Computed values

amorphous phase of InGaZnO4 (3 K/ps quench), Ga atom (bonded to 5 O; 3.80 Å from the defect) at an O vacancy holding two H (charge 0; as two H on metals; the missing O was bonded to 1 In, 1 Ga and 2 Zn; nearest metals Ga at 1.9 Å, Zn at 2.2 Å, In at 2.4 Å, Zn at 2.5 Å and Ga at 3.5 Å) by LAK on r²SCAN geometries (remark: such values missed their lab check; a learned potential made the glass) → ⁷¹Ga quadrupole coupling constant (C_Q) -17.6 MHz